First-principles data

Compound, Symmetry, Functional, Result
K₃(CO₃)₂, #58, HSE06, magnitude of the largest O magnetic moment within atomic spheres 0.11 μ_B
La₂IrPtIn₄, #38, r²SCAN, Re(ε) at 633 nm 2.4; Im(ε) at 633 nm 23
perovskite BiInO₃, #33, GW (G0W0@r2SCAN), calculated E_g 4.42 eV
Rb₃(O₂)₂F, #71, r²SCAN, electron DOS mass m_de 4.7 m_0; effective DOS N_c (T = 300 K) 2.5e+20 cm^-3; energy difference from the first conduction band to the next with the same spin 0.03 eV; energy distance to the bottom of the conduction band of opposite spin 3.41 eV; effective mass (holes) 8.9 m_0; m_dh* 5.8 m_0